First-principles data

Compound  System  Theory  p-projected spin magnetization within the atom's PAW sphere [electrons]
m-HfO2  Sc atom occupying a Hf lattice site neighboring a W atom occupying a Hf lattice site, charge +2, spin 1/2, about C1 symmetry, nucleus: O with 2 Hf at 2.14 to 2.25 Å and 1 Sc at 2.18 Å, with the most spin  HSE06  0.669